{"formula": "otherwise Cl-covered Si(001)-2×1", "case": "reaction C2H4(g) → C2H4* (addition to dangling bonds; one C atom bonds to each site) at the two atoms of one dimer (bare Si and bare Si), 2.36 nm² cell", "xc": "r²SCAN+rVV10", "change in the cell's outward dipole (at the transition state, from the surface before the step) [e Å]": 0.34, "change in the cell's outward dipole (with the products adsorbed, from the surface before the step) [e Å]": 0.21}